Computed values

formula; space group; theory; softest optical mode frequency at q = 0 (negative if unstable) [1/cm]
Ni3Ag2Al; #12; EAM (force field); 86.06
Al7GaP2As6; Pmm2; GFN1-xTB (tight binding); 47.52
WPd3Rh5; #44; SevenNet-l3i5 (machine-learned potential); 96.95
Ce3Co2Zn2; #12; PET-OMat-S (machine-learned potential); 41.62